Compound & Symmetry & System & Theory & Remark & Result \\
\hline
sapphire (Al₂O₃) & - & rhodium dopant on an aluminum site, charge +2, spin 1, about C1 symmetry, nucleus: O with 1 Rh at 1.84 Å and 3 Al at 1.93 to 2.11 Å, 1.84 Å from the atom with the most spin & PBEsol on HSE06 geometries & - & ¹⁷O Fermi contact term -5.60 MHz; uniaxial hyperfine constant b of the oxygen-17 nucleus (A∥ = a + 2b) -10.8 MHz; ¹⁷O CQ -3.06 MHz; N↑ − N↓ in the atom's Voronoi cell 0.290 electrons \\
monoclinic HfO2 & P21/c & Tc on Hf's site, charge -2, spin 1/2, about C1 symmetry, nucleus: O with 3 Hf at 2.08 to 2.12 Å, 2.66 Å from the atom with the most spin & PBEsol on HSE06 geometries & - & ¹⁷O Fermi contact term -33.4 MHz; uniaxial hyperfine constant b of the oxygen-17 nucleus (A∥ = a + 2b) -6.69 MHz; ¹⁷O CQ 1.04 MHz; N↑ − N↓ in the atom's Voronoi cell 0.050 electrons \\
monoclinic ZrO2 & P21/c & Bi on Zr's site, charge 0, spin 1/2, about C1 symmetry, nucleus: O with 2 Zr at 2.07 to 2.09 Å and 1 Bi at 2.20 Å, 2.2 Å from the atom with the most spin & r2SCAN on HSE06 geometries & this charge is never the stable one; in a test radical the isotropic part was over 25% off the all-electron value & ¹⁷O Fermi contact term -16.9 MHz; uniaxial hyperfine constant b of the oxygen-17 nucleus (A∥ = a + 2b) -12.8 MHz \\